CuCsSiS$_3$ [C2/m] by r2SCAN+rVV10 -> calculated E$_{gap}$ 2.13 eV
AcBaSiO$_3$N (1 0 1) surface [Pnma] by PET-MAD, on structures that it relaxed and DFT didn't (remark: on (101), next to Ac and Ba) -> MLIP activation barrier E$_a$ for H$_2$ dissociation from the gas phase at MLIP-optimized geometries 0.04 eV, energy barrier for H$_2$(ads) dissociation from a machine learning force field (MLFF), with structures optimised by the same model 0.34 eV, transition-state energy for H$_2$ dissociation (MLIP energies and geometries) 0.04 eV
CaSnN2 [R-3m, #166], neutral nitrogen vacancy (VN) by DFT-r2SCAN -> change in total cell magnetization due to one vacancy 1 μ_B
Pb$_3$LiSiSe$_4$Cl$_3$ [P6$_3$] by DFT-HSE06 -> formation energy from the elements -0.97 eV per atom
AlCd [P6$_3$/mmc] by DFT-r2SCAN -> formation energy from the elements 0.07 eV per atom
Cs$_9$SbTe$_3$ [Pm$\bar{3}$m] by r2SCAN+rVV10 -> total magnetic moment per atom 0.00 Bohr magnetons per atom
Al$_4$In$_6$Cd$_5$S$_{20}$ [I$\bar{4}$], Na$_\text{Cd}$ center by the study of a defect (r2SCAN+rVV10, against HSE06's band edges, with one trapped carrier's self-interaction removed) -> ΔH$_f$ of the defect at E$_F$ = E$_{VBM}$ + E$_g$/2 in its most favorable growth limit 0.69 eV
GeSiSe4 [I-4] by r2SCAN+rVV10 -> volume per atom 26.3 A^3/atom
NiAgO$_2$ [P1] by DFT-r2SCAN -> density ρ 6.69 g/cc, ΔE vs. competing phases 88 meV/atom, cohesive energy 4.02 eV per atom, Fermi-level density of states 0.08 per eV per atom
Al$_2$Zr$_2$BaO [P4/mmm] by DFT-r2SCAN -> volume per atom 22.3 A^3/atom
La$_5$YO$_{14}$N$_2$ [P$\bar{1}$] by DFT-r2SCAN -> bulk modulus K 56 GPa
Au$_3$Ta$_{16}$C$_8$Sb$_3$ [Imm2] by DFT-r2SCAN -> volume per atom 15.1 A^3/atom
Cu$_2$SO$_4$ [Fddd] by DFT-r2SCAN -> formation energy from the elements -0.97 eV per atom; vs observed: formation enthalpy = -748 kJ/mol (298.15 K)
Pt$_3$MgNa$_2$ [P6$_3$/mmc] by DFT-r2SCAN -> formation energy from the elements -0.55 eV per atom
double perovskite WMgCa$_2$O$_6$ by DFT-HSE06 -> total magnetic moment per atom 0.00 Bohr magnetons per atom
Zr4Mn3Fe3Ni2 [P63/mmc] by DFT-r2SCAN -> average vacancy-set energy 2.22 eV
Li$_5$Ge$_2$ [R$\bar{3}$m] by r2SCAN+rVV10 -> volume per atom 14.6 A^3/atom
Bi$_{31}$In$_{33}$O (0 0 1) surface [Pm] by r2SCAN+rVV10 -> surface formation energy 0.30 J/m2
Sn$_2$Pd (1 1 1) surface [Cmce] by DFT-r2SCAN -> surface formation energy 0.60 J/m2
In$_2$Cu$_6$Sc$_2$Ba$_3$O$_5$ [Pmm2] by DFT-r2SCAN -> formation energy from the elements -1.76 eV per atom
defect pyrochlore NbTlO$_3$ by r2SCAN+rVV10 -> density ρ 7.63 g/cc, ΔE vs. competing phases 6 meV/atom, cohesive energy 5.89 eV per atom
Pt$_9$TmSb$_2$ (0001) surface [P$\bar{3}$m1] by the study of adsorption in HSE06+D4 (starting from r2SCAN's structures) -> energy of adsorption of hydrogen from D4-corrected HSE06 -0.75 eV, energy of adsorption of sulfur from D4-corrected HSE06 -1.48 eV, hydrogen adsorption energy minus sulfur adsorption energy using HSE06 with the D4 dispersion correction 0.74 eV
NiAs-type BaO [P6$_3$/mmc] by r2SCAN, averaged at 300 K, over all directions -> average effective mass of holes 1.22 mₑ
NbCsN$_2$ [I$\bar{4}$2d], neutral Va$_\text{N}$ center by DFT-r2SCAN -> change in total cell magnetization due to one vacancy 0.92 μ_B